Al3In5O12 in Imm2
functional: r²SCAN+D3(BJ)
remark: doubtful: it includes the strain energy of another functional's geometry
enthalpy of mixing ΔH$_{mix}$ from the P63/mmc end members Al$_{2}$O$_{3}$ and In$_{2}$O$_{3}$: 143.9 meV atom⁻¹

Al$_{3}$InO$_{6}$ in C2/m
functional: GGA-PBEsol
remark: doubtful: the cell and its end members may not have kept one structure
enthalpy of mixing ΔH$_{mix}$ from the P63/mmc end members Al$_{2}$O$_{3}$ and In$_{2}$O$_{3}$: 72.74 meV atom⁻¹

AlIn$_{3}$O$_{6}$ in Imm2
functional: r²SCAN
remark: doubtful: the cell and its end members may not have kept one structure
enthalpy of mixing ΔH$_{mix}$ from the P63/mmc end members Al$_{2}$O$_{3}$ and In$_{2}$O$_{3}$: 161.3 meV atom⁻¹